Formula; Symmetry; Case; Theory; Longest center-to-vertex distance in the Cd coordination polyhedron [Å]; εzz (z normal to the (001) plane) [%]
ordered Cd0.5Hg0.5S0.5Te0.5; Pmm2, orthorhombic; +0.8% equibiaxial strain in (001); DFT-r2SCAN; 2.817; -1.263